When the Σ33 (225)[1-10] symmetric tilt grain boundary in fcc Al is calculated with LAK + Landauer transport (remark: the same calculation in r2SCAN missed its lab check; a lower structure may exist; may depend on the cell's size; the boundary changed form in its last relaxation), the Sharvin-corrected specific resistance is 0.406 fΩ m², the electron reflection coefficient R (mean) is 36.2 % and the Landauer conductance divided by cross-sectional area is 0.8929 ×10¹⁵ S/m². We ran PBEsol + spin-orbit coupling + Landauer transport on the Σ75 (7-51)[11-2] symmetric tilt grain boundary in bcc W (remark: the same calculation in r2SCAN missed its lab check) and found that its Sharvin-corrected specific resistance is 1.31 fΩ m², its electron reflection coefficient R (mean) is 50.3 % and its Landauer conductance divided by cross-sectional area is 0.3830 ×10¹⁵ S/m². We ran PBEsol + spin-orbit coupling + Landauer transport on the bcc W(110) / C40 TaSi2(0001) junction (listed from the bottom up, matched at 11:4 surface cells, strained by up to 1.9%, each crystal's close-packed rows turned from the last one's by 11°) (remark: the same calculation in r2SCAN missed its lab check on sharp joins of pure metals; an idealized interface) and found that its Sharvin-corrected specific resistance is 3.09 fΩ m², its mean reflection coefficient for electrons arriving from the bottom W layer is 74.3 %, its averaged electron reflection probability from the overlying TaSi2 side is 43.8 % and its Landauer conductance divided by cross-sectional area is 0.1910 ×10¹⁵ S/m². When the B20 CoSi(001) / 7 atomic planes of Ta-terminated rock-salt TaN(111) / B20 CoSi(001) junction (listed from the bottom up, matched at 5:12:5 surface cells, strained by up to 2.7%, each crystal's close-packed rows turned from the last one's by 7° then 7°) is calculated with PBEsol + Landauer transport (remark: the same calculation in r2SCAN missed its lab check on sharp joins of pure metals; an idealized interface; may not be converged; sensitive to the cell, as the crystal has few channels; its magnetic state is unsure), the Sharvin-corrected specific resistance is 31.3 fΩ m², the electron reflection coefficient R (mean) is 71.1 % and the Landauer conductance divided by cross-sectional area is 0.02275 ×10¹⁵ S/m². When the (110)-oriented θ-CuAl2 (Al-terminated)–F–θ-CuAl2 (Al2-terminated) sandwich with 11.5 interlayer atoms per nm² (bottom-up layer sequence, 0° between close-packed rows) is calculated with PBEsol + Landauer transport (remark: the same calculation in r2SCAN missed its lab check on sharp joins of pure metals; an idealized interface; may not be converged; a lower structure may exist), the Sharvin-corrected specific resistance is 8.83 fΩ m², the electron reflection coefficient R (mean) is 89.1 % and the Landauer conductance divided by cross-sectional area is 0.1009 ×10¹⁵ S/m². We ran LAK + Landauer transport on the 107° asymmetrical (3 1 -7)//(-1 -5 7) grain boundary in TiSi2 (C54) (a-axis shortest, c-axis longest) (remark: the same calculation in r2SCAN missed its lab check on pure metals' clean boundaries; a form of nearly equal energy has another resistance) and found that its Sharvin-corrected specific resistance is 1.96 fΩ m², its electron reflection coefficient R (mean) is 54.4 % and its Landauer conductance divided by cross-sectional area is 0.2774 ×10¹⁵ S/m². We ran PBEsol + Landauer transport on the Σ13 (431)[-111] symmetric tilt grain boundary in bcc V (remark: the same calculation in r2SCAN missed its lab check) and found that its Sharvin-corrected specific resistance is 0.502 fΩ m², its electron reflection coefficient R (mean) is 52.0 % and its Landauer conductance divided by cross-sectional area is 1.035 ×10¹⁵ S/m². We ran PBEsol + Landauer transport on the Σ9 (111)/(-1-15) [1-10] asymmetric tilt boundary in an fcc gold bicrystal (remark: the same calculation in r2SCAN missed its lab check) and found that its Sharvin-corrected specific resistance is 0.265 fΩ m², its mean probability of electron backscattering into the (111) grain for incidence from that grain is 16.8 %, its mean probability of electron backscattering into the (-1-15) grain for incidence from that grain is 20.2 % and its Landauer conductance divided by cross-sectional area is 0.6998 ×10¹⁵ S/m². We ran PBEsol + Landauer transport on the asymmetric Σ3 (11-1)/(-1-15)[1-10] tilt grain boundary in CsCl-type RhAl (remark: the same calculation in r2SCAN missed its lab check on pure metals' clean boundaries; may not be converged) and found that its Sharvin-corrected specific resistance is 3.81 fΩ m², its mean probability of electron backscattering into the (11-1) grain for incidence from that grain is 61.5 %, its mean probability of electron backscattering into the (-1-15) grain for incidence from that grain is 64.6 % and its Landauer conductance divided by cross-sectional area is 0.1654 ×10¹⁵ S/m². We ran LAK + Landauer transport on the asymmetric Σ3 (110)/(114)[1-10] tilt grain boundary in CsCl-type IrAl (remark: the same calculation in r2SCAN missed its lab check on pure metals' clean boundaries) and found that its Sharvin-corrected specific resistance is 12.6 fΩ m², its mean probability of electron backscattering into the (110) grain for incidence from that grain is 77.9 %, its mean probability of electron backscattering into the (114) grain for incidence from that grain is 78.1 % and its Landauer conductance divided by cross-sectional area is 0.06215 ×10¹⁵ S/m². We ran PBEsol + Landauer transport on the Σ11 (332)[1-10] symmetric tilt grain boundary in L12 Al3Sc (remark: the same calculation in r2SCAN missed its lab check on pure metals' clean boundaries; a lower structure may exist; may depend on the cell's size) and found that its Sharvin-corrected specific resistance is 1.50 fΩ m², its electron reflection coefficient R (mean) is 45.3 % and its Landauer conductance divided by cross-sectional area is 0.3025 ×10¹⁵ S/m². When the Σ9 (221)[1-10] symmetric tilt grain boundary in bcc Nb is calculated with LAK + Landauer transport (remark: the same calculation in r2SCAN missed its lab check), the Sharvin-corrected specific resistance is 0.567 fΩ m², the electron reflection coefficient R (mean) is 51.1 % and the Landauer conductance divided by cross-sectional area is 0.9003 ×10¹⁵ S/m².